Simulation summary

r2SCAN+rVV10 gives RbHgGa2I8 [P-3] a theoretical min. direct gap of 0.36 eV and a theoretical band-gap energy (incl. SOC) of 0.15 eV. HSE gives Bi₂AmO₄I [P4/mmm] a theoretical min. direct gap of 1.71 eV. HSE predicts that CaY₂S₄ [Pnma] has a theoretical min. direct gap of 2.46 eV and a theoretical band-gap energy (incl. SOC) of 2.45 eV. HSE gives MgAl₂O₄ [P3m1] a theoretical min. direct gap of 6.68 eV and a theoretical band-gap energy (incl. SOC) of 6.67 eV. HSE gives K₂MgZrSe₄ [P2/m] a theoretical min. direct gap of 1.58 eV, a theoretical band-gap energy (incl. SOC) of 1.43 eV and a theoretical smallest direct gap including spin–orbit coupling (SOC) of 1.43 eV. HSE predicts that VSI [P2₁/m] has a theoretical min. direct gap of 0.74 eV. HSE gives Tl6HgBr8 [R-3] a theoretical min. direct gap of 2.81 eV, a theoretical band-gap energy (incl. SOC) of 2.55 eV and a theoretical smallest direct gap including spin–orbit coupling (SOC) of 2.73 eV. HSE predicts that NaB₁₅ [I2₁2₁2₁] has a theoretical min. direct gap of 2.74 eV and a theoretical band-gap energy (incl. SOC) of 2.12 eV. HSE predicts that FeSbO₂At [P2₁/m] has a theoretical min. direct gap of 1.85 eV and a theoretical band-gap energy (incl. SOC) of 1.68 eV. r2SCAN+rVV10 predicts that Na₂HfTe₂S [C2/m] has a theoretical min. direct gap of 1.02 eV and a theoretical band-gap energy (incl. SOC) of 0.91 eV. r2SCAN+rVV10 gives C9H16B10O [P-1] a theoretical min. direct gap of 4.01 eV. r²SCAN gives Cs2Np3O8(SeO3)2 [P-1] a theoretical min. direct gap of 1.12 eV and a theoretical band-gap energy (incl. SOC) of 0.79 eV.